Calculated properties

derived from AMSET without the carriers' screening of phonons (r2SCAN's bands fitted to HSE06's, with spin-orbit coupling), and from the phonons' Boltzmann equation (r2SCAN+rVV10) gives ordered MgTe0.25Se0.75 [R3m] a peak n-type ZT at 900 K with the lattice thermal conductivity scaled from 300 K of 0.108.

derived from AMSET without the carriers' screening of phonons (r2SCAN's bands fitted to HSE06's, with spin-orbit coupling), and from the phonons' Boltzmann equation (r2SCAN) gives GeSi7O16 [Immm] a peak n-type ZT at 900 K with the lattice thermal conductivity scaled from 300 K of 0.0108.